Calculated properties

SrScInSnO6 [R3, no. 146] / MACE-MPA-0 (machine-learned potential) / GH: 57.10 GPa / E_VRH: 149.6 GPa / elastic stiffness coefficient c11: 234.4 GPa / elastic stiffness coefficient c12: 105.0 GPa / elastic stiffness coefficient c13: 79.82 GPa / elastic stiffness coefficient c33: 191.3 GPa
Sr4GeTe5 [I4/mmm, no. 139] / PET-OMat-S (machine-learned potential) / GH: 19.81 GPa / E_VRH: 49.48 GPa / elastic stiffness coefficient c11: 58.04 GPa / elastic stiffness coefficient c12: 29.49 GPa / elastic stiffness coefficient c13: 10.43 GPa / elastic stiffness coefficient c33: 78.51 GPa
Mo2RuAl intermetallic [P4mm, no. 99] / PET-OMAD-S (machine-learned potential) / GH: 74.47 GPa / E_VRH: 201.1 GPa / elastic stiffness coefficient c11: 321.9 GPa / elastic stiffness coefficient c12: 166.1 GPa / elastic stiffness coefficient c13: 181.6 GPa / elastic stiffness coefficient c33: 312.1 GPa
ordered Ta2.5Nb0.5Ru [I4/mmm, no. 139] / PET-OMAD-S (machine-learned potential) / GH: 75.70 GPa / E_VRH: 202.8 GPa / frequency of the highest optical mode at Γ in the computed cell: 222.1 1/cm / mixing energy relative to Ta3Ru and Nb3Ru in the P4/mmm structure: -12.76 meV atom⁻¹ / isotropic Poisson ratio (VRH): 0.340 / longitudinal sound speed in the polycrystalline material: 4.545 km s⁻¹
strontium bismuth oxide SrBi2O6 [P-31m, no. 162] / PET-OMAD-S (machine-learned potential) / GH: 35.44 GPa / E_VRH: 92.27 GPa / elastic stiffness coefficient c11: 167.4 GPa / elastic stiffness coefficient c12: 86.57 GPa / elastic stiffness coefficient c13: 46.07 GPa / elastic stiffness coefficient c33: 78.69 GPa
Ag2Al2SSe3 [C2, no. 5] / MACE-MPA-0 (machine-learned potential) / GH: 16.43 GPa / E_VRH: 44.59 GPa / isotropic Poisson ratio (VRH): 0.357 / longitudinal sound speed in the polycrystalline material: 4.018 km s⁻¹ / transverse wave speed cT in a polycrystalline solid: 1.897 km s⁻¹ / Debye temperature ΘD from the average sound velocity: 218.9 K
Pt3Pd2 [P-3m1] / SevenNet-l3i5 (machine-learned potential) / GH: 54.73 GPa / E_VRH: 150.3 GPa / elastic stiffness coefficient c11: 296.4 GPa / elastic stiffness coefficient c12: 173.1 GPa / elastic stiffness coefficient c13: 145.6 GPa / elastic stiffness coefficient c33: 264.2 GPa
ordered HgS0.75Te0.25 [P3m1, no. 156] / Stillinger-Weber (force field) / GH: 19.12 GPa / E_VRH: 51.82 GPa / elastic stiffness coefficient c11: 83.54 GPa / elastic stiffness coefficient c12: 47.70 GPa / elastic stiffness coefficient c13: 45.10 GPa / elastic stiffness coefficient c33: 94.23 GPa
AgFe2IO6 [R3, no. 146] / SevenNet-0 (machine-learned potential) / GH: 24.21 GPa / E_VRH: 65.43 GPa / elastic stiffness coefficient c11: 151.2 GPa / elastic stiffness coefficient c12: 80.54 GPa / elastic stiffness coefficient c13: 35.55 GPa / elastic stiffness coefficient c33: 93.28 GPa
rubidium thallium iodide Rb2TlI3 [Immm, no. 71] / PET-OMat-S (machine-learned potential) / GH: 4.89 GPa / E_VRH: 12.71 GPa / isotropic Poisson ratio (VRH): 0.299 / longitudinal sound speed in the polycrystalline material: 2.018 km s⁻¹ / transverse wave speed cT in a polycrystalline solid: 1.081 km s⁻¹ / Debye temperature ΘD from the average sound velocity: 97.58 K
Ga3AlPSb3 [Pmm2, no. 25] / PET-OMAD-S (machine-learned potential) / GH: 28.87 GPa / E_VRH: 73.69 GPa / isotropic Poisson ratio (VRH): 0.276 / calculated Vickers hardness (empirical relation): 4.360 GPa / longitudinal sound speed in the polycrystalline material: 4.323 km s⁻¹ / transverse wave speed cT in a polycrystalline solid: 2.404 km s⁻¹
Pt2Fe5Pd intermetallic [I4/mmm, no. 139] / PET-OMat-S (machine-learned potential) / GH: 67.09 GPa / E_VRH: 175.6 GPa / frequency of the highest optical mode at Γ in the computed cell: 261.4 1/cm / mixing energy relative to PtPd3 and PtFe3 in the Pm-3m structure: -34.94 meV atom⁻¹ / isotropic Poisson ratio (VRH): 0.308 / longitudinal sound speed in the polycrystalline material: 4.500 km s⁻¹